Computed values

At the DFT-r2SCAN level, Y on Ni's site in Ni3Si (Pm-3m) (rich limits set by the pure elements or spontaneous vacancies, ignoring other compounds) (remark: not checked against measurements) shows a solution energy (Ni-rich, Y from bulk Y) of 2.50 eV and a solution energy (Si-rich, Y from bulk Y) of 1.92 eV.

According to B3LYP-D4/C-PCM with no outer waters, [Mn(NO3)2(H2O)4]⁰(aq) (pentagonal bipyramidal, sextet, ligand bound by 3 O; ligand, in any protonation state: nitrate) has a highest harmonic wavenumber of 3834 cm-1.

According to DFT-HSE06, In on Zn's site next to a vacancy of Zn in wurtzite ZnO (P63mc) (in its lowest form at each charge) (remark: not checked against measurements) has a transition level above the valence band top at a hydrostatic volume change of -1.5% (0/-1) of 0.824 eV, a transition level above the valence band top at a hydrostatic volume change of +1.5% (0/-1) of 0.882 eV, a transition level above the valence band top at -2% biaxial strain in the (001) plane (0/-1) of 0.847 eV, a transition level above the valence band top at +2% biaxial strain in the (001) plane (0/-1) of 0.866 eV, a transition level above the valence band top at -1% strain under uniaxial stress along [100] in the most favourable orientation (0/-1) of 0.841 eV and a transition level above the valence band top at +1% strain under uniaxial stress along [100] in the most favourable orientation (0/-1) of 0.843 eV.

According to DFT-r2SCAN, an N dangling bond (backed by two Ga and one Al) with added F near the interface of Al2O3 on Al0.25Ga0.75N(0001) (1.3 Å into the Al0.25Ga0.75N from interface 2, the N face, (000-1), of Al0.25Ga0.75N against Al2O3) (remark: one site in one model; the site was built around H, so may be tight; a lower structure may be missing; the passivant doesn't stay bonded at the defect; the defect moves or rebonds away from this site; not checked against measurements) has a binding energy (positive if bound) relative to interstitial F 5.1 Å into the Al0.25Ga0.75N (Fermi level at mid-gap of Al0.25Ga0.75N) of 1.81 eV and a binding energy (positive if bound) relative to interstitial F 5.1 Å into the Al0.25Ga0.75N (Fermi level at the CBM of Al0.25Ga0.75N) of 1.71 eV.